compound, space group, system, functional, remark, result
Hf3Ti2N5, I4/mmm, "(110) surface, 8.8 Å film", r²SCAN, doubtful, electronic DOS in a window of about ±0.2 eV centered on the Fermi energy 0.445 states/eV per atom
In3Al2PSb4, Cm, -, r²SCAN, -, minimum interatomic distance 2.388 Å
SrLa2ZrO6, R3, "vanadium-on-Zr substitution, site fraction 1/4", r²SCAN, -, substitutional energy 3.76 eV
MgPd2Ga, Fm-3m, -, BEEF-vdW, -, electronic DOS in a window of about ±0.4 eV centered on the Fermi energy 0.403 states/eV per atom
InGa5Se5S, Cm, -, mBJ, doubtful, electron effective mass 0.21 m0
CoNiSi2, P21, "(100) surface, 13.2 Å film", r²SCAN, -, electronic DOS in a window of about ±0.2 eV centered on the Fermi energy 0.306 states/eV per atom
CsH2I, Pmmn, "S-on-I substitution (S(I)), site fraction 1/8", PBEsol+D3(BJ), -, net spin magnetic moment per cell 1 μ_B; largest local magnetic moment (spin contribution) 0.495 μ_B
Hf2Ni3, Cmce, -, GGA-PBEsol, -, electronic DOS in a window of about ±0.4 eV centered on the Fermi energy 0.915 states/eV per atom